Computed values

wurtzite-type Al0.67Sc0.33N with lanthanum substituted on 8.33% of the cation sites, biaxially strained (-1%) (0001) film, single Al28Sc16La4N48 SQS, coherent polarization reversal through the layered hexagonal phase by PBEsol (remark: not checked against measurements) => switching barrier 318.9 meV per formula unit, energy of the reversed state relative to the start, with the dopants left in place 11.1 meV per formula unit, spontaneous polarization (half the charge switched along c) 108.9 μC/cm²
3C-carborundum, ruthenium dopant on a carbon site (Ru_C) by DD-RSH-CAM (remark: less sure for a partly filled d or f shell; a charge may not be stable) => transition level above valence band (+2/+1) 0.82 eV, transition level below conduction band (+2/+1) 1.62 eV, transition level above valence band (+1/0) 0.95 eV, transition level below conduction band (+1/0) 1.49 eV
α-cristobalite SiO2(101) slab bearing 4.9 NH2 groups per square nanometer of surface, reaction N-H* + SiMe3(NMe2) → N-SiMe3* + HNMe2 (first ligand exchange), periodic surface cell, 1.63 nm² by ωB97M-V//r2SCAN+rVV10 (remark: r2SCAN+rVV10 missed its lab check on barriers; the surface is metastable, as it has a lower form) => activation barrier (from the adsorbed state) 1.35 eV, transition-state energy (relative to the separated reactants) 0.69 eV, reverse barrier (from the adsorbed products) 1.58 eV, overall barrier (largest rise from any state to a later one, desorption included) 1.35 eV
MoF* → Mo* + F* on C-precovered Mo(110) (8.9 C/nm²), cell cross-section 1.12 nm^2 by rev-vdW-DF2 (remark: this method puts whole depositions too far uphill; the surface itself rearranges; the layer rearranges into a higher form than its reference, and a lower one may exist; the layer rearranges into a lower form than its reference; the layer has a lower arrangement that the search missed; may include a further rebuilding of the surface) => reaction energy (each species adsorbed separately) -0.31 eV
a-InGaZnO4 (low density, 4.75 g/cc), O atom (bonded to 1 In and 3 Zn; 3.18 Å from the defect) at interstitial H (charge -1; as a hydroxyl; nearest metals In at 2.5 Å, Zn at 2.6 Å, In at 2.8 Å, Zn at 2.8 Å and Zn at 2.8 Å) by r²SCAN (remark: not checked against measurements; a learned potential made the glass; metals trap two of the electrons, and in HSE06 such forms are almost never as stable as charge +1; includes a lasting rearrangement of the glass; without the cell's charged background, about 0.2 eV higher per unit of positive charge; with the core hole its sign may differ) => initial-state O 1s binding-energy shift (relative to its element's mean in the defect-free film) 0.62 eV, initial-state O 1s binding-energy shift (relative to the same atom without the defect) -0.15 eV
copper (Cu) (Fm-3m), helium interstitial (He_i), competing low-energy geometry, He–Cu coordination number 6, d(He–nearest ideal Cu site) = 1.79 Å by RPBE on rescaled r2SCAN geometries (remark: not checked against measurements) => relative energy (above r2SCAN's most stable site, which has He next to 4 Cu; without zero-point energy) 0.01 eV
a shorted capacitor of tetragonal (P4mm) PbTiO3 (001) between Pt(001) electrodes, 17 cation planes thick, ending in TiO2, fcc Pt strained to fit the film, abrupt single-domain model, with Sn in place of all the outermost cations at its top interface, polarized away from the top interface, at the interface that the polarization points toward by r2SCAN+rVV10 (remark: not checked against measurements) => distance from the film's outermost cations to the electrode's first plane 2.07 Å, buckling of the electrode's first plane 0.00 Å, Bader charge of the nearer half of the electrode -2.13 e/nm², mean Bader charge of the film's outermost O -1.19 e, greatest height of the film's O beyond its outermost cations -0.42 Å
gas-phase dissociative electron attachment e⁻ + RhCp(PF3) → RhCp⁻ + PF3 by PBE0-D3(BJ)//ωB97X-D3(BJ) (remark: not checked against measurements; a ground state's spin is unsure) => thermochemical threshold energy at 0 K 1.30 eV
the reaction Al(CH3)(Cp)* → Al(CH3)* + (Cp)* on Al/Co-terminated CoAl(110) by harmonic transition-state theory on r2SCAN+rVV10//rev-vdW-DF2 (remark: the same calculation in rev-vdW-DF2 missed its lab check on barriers; the energy of spin polarization is rev-vdW-DF2's; the slab's lower magnetic state isn't used) => log10 of the forward rate constant in s⁻¹ (200 °C) 6.7, log10 of the forward rate constant in s⁻¹ (300 °C) 7.9, log10 of the forward rate constant in s⁻¹ (400 °C) 8.7, log10 of the backward rate constant in s⁻¹ (300 °C, per site at unit coverages) 8.5
gas-phase reaction AlCl2(NHtBu) → AlCl2(NH2) + Me2C=CH2 by PBE0-D3(BJ) (remark: not checked against measurements) => reaction enthalpy at 298 K 65.2 kJ/mol, reaction entropy at 298 K and 1 bar 181 J/(mol K)
gas-phase reaction e + GeCl2(CO) → CO⁺ + GeCl2 + 2e by PBE0-D3(BJ)//ωB97X-D3(BJ) (remark: not checked against measurements) => thermochemical threshold energy at 0 K 14.14 eV
gaseous CuCl(PF3), name: chloro(trifluorophosphine)copper by binary-encounter-Bethe (BEB) theory on Hartree-Fock orbitals with an ωB97M-V threshold (remark: not checked against measurements; Hartree-Fock's electronic state may differ from DFT's) => peak total electron-impact ionization cross section 10.8 Å², electron energy at the peak of the ionization cross section 102 eV
diamond cubic Si (Fd-3m), Ge on Si's site next to interstitial C, charge +1, Cs symmetry by PBEsol at r2SCAN's lattice => bond length C-Si (the shortest at the defect, 64-site cell, one k-point) 1.779 Å
bare anatase TiO2(101), N atom (in C6H18HfN3; bonded to 2 C and Hf, and to Ti of the surface; one of 2 alike) of the adsorbed product of the step Hf(NMe2)4 → Hf(NMe2)3* + NMe2*, coverage 0.86 per nm² by r2SCAN ΔSCF on r2SCAN+rVV10 geometries (remark: its lab check passed, but had no case like this; the product may have lower forms) => core-level N 1s binding energy (from the vacuum level of the adsorbate-free surface, calibrated to one measured line) 403.46 eV
e + AlHBr2 → H + AlBr2+ + 2e (dissociative ionization, gas phase) by CCSD(T)//ωB97X-D3(BJ) (remark: not checked against measurements) => thermochemical threshold energy at 0 K 11.07 eV
bare C54-TiSi2(001), reaction MoCl5 → MoCl4* + Cl* at a full inhibitor layer of acetylacetone (enol) (bound by Hacac → C5H7O2* + H*; 2.6 per nm²), 1.57 nm² cell, gas at 10 Pa by transition-state theory on rev-vdW-DF2//r2SCAN+rVV10 (remark: not checked against measurements; an unconfirmed saddle; each molecule is taken to wait as the bound ion; its electronic state is in doubt; other bonds change too; the inhibitors move aside, over an unknown barrier; the slab has a lower form; with estimated vibrations) => log10 of the reverse rate constant in s⁻¹ (400 °C) 10.5
monoclinic hafnium dioxide (P21/c), yttrium dopant on a hafnium site (Y_Hf), charge 0, spin 1/2, about C1 symmetry, nucleus: O with 3 Hf at 2.05 to 2.16 Å, 2.62 Å from the atom with the most spin by HSE06 (remark: a lower, rearranged state exists) => net p spin on the atom (in its PAW sphere) 0.076 electrons
reaction [RuCl2(CO)3]2(g) + 5 SiH4(g) → Ru2Si3(s) + 2 SiCl2(g) + 6 CO(g) + 10 H2(g) by rev-vdW-DF2 (remark: this method missed its lab check, putting depositions too far uphill) => electronic reaction energy 2.33 eV, reaction free energy with each gas at 1 bar (200 °C) -5.92 eV, reaction free energy with each gas at 1 bar (300 °C) -7.47 eV, reaction free energy with each gas at 1 bar (400 °C) -9.03 eV
amorphous indium-zinc oxide (1:1 In:Zn), O atom (neighbours Zn at 2.00 Å (which has 4 O), Zn at 2.04 Å (4 O), In at 2.11 Å (5 O), In at 2.29 Å (5 O)), non-defective cell, melt-quench realization 4 by r²SCAN (remark: not checked against measurements; a learned potential made the glass) => initial-state O 1s binding-energy shift (relative to its element's mean in the defect-free film) 0.42 eV
gallium(III) nitride (GaN) (P63mc), wurtzite, [2-1-10] tension at a fixed hydrostatic pressure of 8 GPa, other stress components relaxed, stress and strain relative to the hydrostatic state by r²SCAN (remark: not checked against measurements) => ideal tensile strength (first peak of the true stress) 39.1 GPa, engineering tensile strain at the peak stress 22.5 %
amorphous In-Ga-Zn oxide (In:Ga:Zn = 1:2:1), O atom (bonded to 2 Ga and 1 Zn at 1.85 to 1.96 Å), defect-free, quenched sample 1 by LAK on r2SCAN geometries (remark: such values missed their lab check; a learned potential made the glass) => quadrupole coupling C_Q of ¹⁷O 4.33 MHz
gaseous Ru(NMe2)3⁻, singlet, anion of: tris(dimethylamido)ruthenium by PBE0-D3(BJ)//ωB97X-D3(BJ) => electronic energy of the triplet relative to the singlet 0.61 eV
nickel monoaluminide (NiAl) (Pm-3m), substrate-free layer, 1.21 nm thick, parallel to the (110) plane, 6-atomic-layer slab, ordered O adsorption on the top side at a coverage of 8.6 × 10¹⁴ atoms/cm², conduction along [1-10] at 300 K by r²SCAN (remark: not checked against measurements) => ballistic conductance per width 7.65 G₀/nm, ballistic conductance per cross-sectional area 0.488 ×10¹⁵ S/m², ratio to the bulk's ballistic conductance per area 0.475, ratio to the bulk's conductivity (at the same constant relaxation time) 0.318, ratio to the clean film's ballistic conductance (along the same crystal direction) 0.558
gaseous ClO2F, name: fluorodioxochlorine by ωB97M-V//ωB97X-D3(BJ) => change in the cation's energy on relaxing from the neutral's geometry (the cation is in loosely held pieces) -0.36 eV, change in the anion's energy on relaxing from the neutral's geometry (the anion is much stretched) -1.98 eV